When the (100) surface of ordered Si0.5Ge0.5 (No. 40) (slab thickness 3.9 Å, H-passivated) is calculated with DFT-r2SCAN, the film thickness t between the outermost non-hydrogen atom centers is 1.958 Å and the minimum pair distance r_min (H atoms omitted) is 2.342 Å.